Calculated properties

CoPdNi2 [C2/m], +2% uniaxial strain along [100] by r2SCAN meta-GGA -> density of states within about 0.2 eV of the Fermi energy 1.027 states/eV per atom, mean Fermi speed 2.968 10⁵ m/s, spin polarization near E<sub>F</sub> -73.21 %, largest single-site spin moment (m<sub>max</sub>) 2.102 μB
wurtzite MgTe [P6<sub>3</sub>mc], (0001) in-plane biaxial strain of -0.5% by DFT (PBE) -> effective mass of electrons 0.17 mₑ
tetragonal ordered Hf<sub>0.5</sub>Zr<sub>0.5</sub>O<sub>2</sub> [I4<sub>1</sub>/a], uniaxially strained by -0.8% along [001] by DFT (PBE) (remark: doubtful) -> hole effective mass (harmonic mean over directions) 1.545 mₑ
cubic ordered Mg<sub>0.75</sub>Cd<sub>0.25</sub>O [Pm-3m], (110) in-plane biaxial strain of +1% by PET-OMAD-S (machine-learned potential) -> atomic volume 10.8 Å3/atom
ThMn12-type Be<sub>12</sub>Ti, (100) in-plane biaxial strain of +2.25% by DFT (PBE) -> density of states within about 0.4 eV of the Fermi energy 0.229 states/eV per atom, mean in-plane stress (negative in compression) 7.179 GPa
rhombohedral ZrMoN<sub>2</sub> [R-3m] by MS2 -> density of states within about 0.2 eV of the Fermi energy 0.538 states/eV per atom, mean Fermi speed 4.680 10⁵ m/s
rhombohedral ordered Ga<sub>0.2</sub>Al<sub>0.8</sub>P [R3m], (0001) in-plane biaxial strain of +2% by GFN1-xTB (tight binding) -> atomic volume 22.3 Å3/atom
hexagonal Be<sub>5</sub>Zr [P6/mmm] by DFT (PBE) -> density of states within about 0.2 eV of the Fermi energy 0.254 states/eV per atom, Voigt–Reuss–Hill shear modulus 109.2 GPa, modulus of elasticity (Hill average) 254.6 GPa, elastic stiffness coefficient c<sub>11</sub> 239.1 GPa, elastic stiffness coefficient c<sub>12</sub> 88.88 GPa, elastic stiffness coefficient c<sub>13</sub> 54.18 GPa
orthorhombic Li<sub>2</sub>AgBi [Cmcm] by HSE06@PBE (remark: doubtful: the step to a band edge, which was taken from another method's bands, may not hold here) -> computed band gap E<sub>g</sub> 0.43 eV
B1 BaO by PBE+SOC -> speed of sound (longitudinal, polycrystalline) 4.601 km s⁻¹, speed of sound (shear waves, polycrystal) 2.604 km s⁻¹, elastic Debye temperature θ<sub>D</sub> 308.4 K; vs observed: longitudinal speed of sound = 4.528 km/s (rock salt, 296 K, adiabatic, Hill average of single-crystal constants, ultrasonic pulse), transverse speed of sound = 2.436 km/s (rock salt, single crystal, 298 K, Hill average from single-crystal constants, ultrasonic pulse), Debye temperature = 290.9 K (rock salt, 298 K, from elastic constants, Hill average of single-crystal elastic constants, ultrasonic pulse)
rhombohedral AuScSTe [R3m] by DFT (PBE) -> computed band gap E<sub>g</sub> 0.00 eV
monoclinic ordered Zr<sub>0.5</sub>Ti<sub>0.5</sub>O<sub>2</sub> [C2/m], (001) in-plane biaxial strain of -1.5% by DFT (PBEsol) -> effective mass of electrons 0.75 mₑ
cubic PtCu [Pm-3m], 12 GPa by r2SCAN meta-GGA -> density of states within about 0.2 eV of the Fermi energy 0.950 states/eV per atom, mean Fermi speed 3.326 10⁵ m/s
hexagonal VB<sub>2</sub>, uniaxially strained by +0.8% along [1-100] by DFT (PBEsol) -> computed band gap E<sub>g</sub> 0.00 eV; vs observed: unstrained VB2 (P6/mmm): band gap = 0 eV (a metal, no gap)
Ag3NiAl4 [R3] by DFT (PBE) -> formation enthalpy -0.14 eV/atom
orthorhombic ordered Sc<sub>0.75</sub>Al<sub>0.25</sub>N [Cmmm] by r2SCAN meta-GGA (remark: without LO-TO splitting) -> highest phonon wavenumber at q = 0 (without LO–TO splitting) 710 cm⁻¹